We ran HSE06 on cubic RbCaAlF6 (space group F-43m, no. 216) and found that its calculated minimum direct band gap is 9.52 eV.
We ran DD-r2SCANH with spin-orbit coupling on hexagonal Na3As (sodium arsenide) (space group P63cm, no. 185) and found that its calculated band gap is 1.07 eV.
When Cs2CrI4 (space group P4/mmm) is calculated with r2SCAN+rVV10 fit to orders, mean field, the mean-field Néel temperature T_N from energy mapping is 25 K.
We ran r2SCAN on cubic ZrTiBe4 (space group F-43m, no. 216) (nonmagnetic calculation) and found that its V/N is 12.0 A^3/atom.
We ran PBE on cubic SrHg (space group Pm-3m, no. 221) and found that its total magnetic moment per atom is 0.00 Bohr magnetons per atom.
We ran HSE06 on rhombohedral Rb2Lu3SbS4 (space group R-3m, no. 166) and found that its calculated band gap is 0.46 eV.
When tetragonal PbLu2Se4 (space group I41/amd, no. 141) is calculated with HSE06+D3, the V/N is 26.7 A^3/atom.
We ran r2SCAN+U on triclinic Li3Co2O5 (space group P-1, no. 2) and found that its crystal density is 4.57 g/cm³ and its E_hull (compound itself excluded from the hull) is 35 meV atom⁻¹.